{"compound": "SiSe", "space_group": "Cmc2₁, No. 36", "system": "scheme: MBD, parts: layers", "method": "HSE06+TS (on r2SCAN+rVV10's structures)", "exfoliation energy per unit area (HSE06+TS-vdW) [meV/Å^2]": 15.9}